Calculated properties

aluminum (Al) (Fm$\bar{3}$m), (111) cleavage through a layer of substitutional Se on Al sites, 1 Se per 4 primitive in-plane unit cells (planar density 3.63 × 10¹⁴ cm⁻²), electrically neutral cell, fracture plane between layers initially 2.30 Å apart
functional: r2SCAN
remark: not checked against measurements
relaxed work of separation (both faces together): 0.683 J/m²

H$_2$ on Al/Ni-terminated NiAl(110) with 8.5 preadsorbed Cl atoms/nm², in-plane cell area 0.94 nm²
functional: optB88-vdW//rev-vdW-DF2
remark: a rough estimate, and no saddle
energy to press the molecule through the layer, relative to the gas: 0.79 eV

wurtzite GaN with Y on 16.7% of the cation sites, (0001) film at -2% biaxial strain, one quasi-random Ga40Y8N48 cell
functional: LDA
remark: the same calculation in HSE06 missed its lab check
theoretical band gap (counting any defect levels): 2.1 eV

reaction Mo(CH2CHCH2)Cp(CO)2* → Mo(cyclo[CCHCHCHCH])(CH2CHCH2)(CO)2* + H* on Mo(321)
functional: rev-vdW-DF2
remark: this method puts whole depositions too far uphill
reaction energy (each species adsorbed separately): -0.91 eV

InGaZnO$_4$ (amorphous, quench rate = 270 K/ps), O atom (bonded to 1 Ga and 2 Zn; to 1 In, 1 Ga and 2 Zn without the defect; 2.66 Å from the defect) at an O vacancy holding one H (charge -1; as H on metal; the missing O was bonded to 2 In and 2 Ga; nearest metals Ga at 1.8 Å, Ga at 2.3 Å, In at 2.5 Å, Zn at 3.4 Å and In at 3.5 Å)
functional: r2SCAN
remark: not checked against measurements; a learned potential made the glass; the structure isn't a minimum in HSE06; it may ionize in a larger cell; metals trap two of the electrons, and in HSE06 such forms are almost never as stable as charge +1; includes a lasting rearrangement of the glass; without the cell's charged background, about 0.2 eV higher per unit of positive charge; with the core hole its sign may differ
initial-state O 1s binding-energy shift (relative to its element's mean in the defect-free film): -0.59 eV
initial-state O 1s binding-energy shift (relative to the same atom without the defect): -0.37 eV

gaseous NiCl2(cod), name: dichloro(1,5-cyclooctadiene)nickel
functional: ωB97M-V//ωB97X-D3(BJ)
Ni 3d share of the orbital emptied by vertical ionization: 50 %
Cl 3p share of the orbital emptied by vertical ionization: 46 %
root-mean-square radius of the orbital emptied by vertical ionization: 1.8 Å

gas-phase reaction TeCl(NiPr2) → TeCl + NiPr2
functional: PBE0-D3(BJ)
remark: not checked against measurements; spin-orbit coupling is treated only roughly
bond dissociation enthalpy at 298 K: 189.7 kJ/mol
reaction entropy at 298 K and 1 bar: 176 J/(mol K)

gaseous CFI, name: fluoroiodomethylene
functional: ωB97M-V//ωB97X-D3(BJ)
vertical ionization energy: 9.81 eV
adiabatic ionization energy: 9.33 eV

gas-phase dissociation Ta(NtBu)(OH)2⁺ → Ta(OH)2⁺ + NtBu
functional: ωB97M-V//ωB97X-D3(BJ)
remark: not checked against measurements; a ground state's spin is unsure
dissociation energy at 0 K: 5.71 eV

Ca and Ta co-doped wurtzite GaN (16.7% and 8.33% of cation sites, respectively), zero external stress, random alloy modelled by one Ga$_{36}$Ca$_8$Ta$_4$N$_{48}$ SQS
functional: r2SCAN+rVV10
remark: not checked against measurements
lattice constant a: 3.301 Å
lattice constant c: 5.279 Å

gallium antimonide (GaSb) (F$\bar{4}$3m), Al substituting for Ga at the (110) antiphase boundary, defect charge of 0
functional: r2SCAN (VASP)
Bader charge of Al (on the site nearest the fault plane): 1.7 e
shortest Al-Ga distance (on the site nearest the fault plane): 2.474 Å
displacement of Al off its site (on the site nearest the fault plane): 0.06 Å
Bader charge of Al (far from the fault): 1.7 e
shortest Al-Sb distance (far from the fault): 2.669 Å
displacement of Al off its site (far from the fault): 0.00 Å

RhF$_6$_ads on rhodium (111)
functional: RPBE//rev-vdW-DF2
remark: the same calculation in rev-vdW-DF2 missed its lab check on binding energies
harmonic free energy of adsorption at 10 Pa (200 °C): -1.86 eV
harmonic free energy of adsorption at 10 Pa (300 °C): -1.62 eV
harmonic free energy of adsorption at 10 Pa (400 °C): -1.39 eV

Mo_2 cluster on hydroxylated α-Al$_2$O$_3$(0001) with 15.3 bridging OH groups per nm², most stable configuration found, no reaction with the surface
functional: r2SCAN+rVV10
remark: this method missed its lab check; rests on an intact structure that is metastable against reacting with the surface
binding energy per atom against isolated adatoms (positive if bound): 1.44 eV
energy to detach one atom as an isolated adatom: 2.88 eV

amorphous HfO$_2$ with 6.7 OH/nm², reaction [C2H2N3]* + Hf(NMe2)4 → NMe2* + [C2H2N3]Hf(NMe2)3* (Hf(NMe2)4 = tetrakis(dimethylamido)hafnium) at a full inhibitor layer of 1,2,4-triazole (bound by triazole + OH* → C2H2N3* + H2O; 4.2 per nm²), less one molecule per cell,, A = 1.19 nm² per cell
functional: ωB97M-V//r2SCAN+rVV10
remark: not checked against measurements; one patch of a glass that a learned potential made
reaction energy (from the separated reactants to the adsorbed products): -1.09 eV

gas-phase electron-impact dissociative ionization RhO(OH)$_2$ + e⁻ → OH⁺ + RhO(OH) + 2e⁻
functional: B2GP-PLYP-D3(BJ)//ωB97X-D3(BJ)
remark: not checked against measurements
thermochemical threshold energy at 0 K: 16.05 eV

gas-phase reaction Al(N(CH3)2)2(iPr-amd) → AlH(N(CH3)2)(iPr-amd) + CH3NCH2, iPr-amd: N,N'-diisopropylacetamidinate
functional: r2SCAN+rVV10//PBE0-D3(BJ)
remark: the same calculation in ωB97M-V missed its lab check on main-group barriers
activation enthalpy at 298 K (one step): 202.6 kJ/mol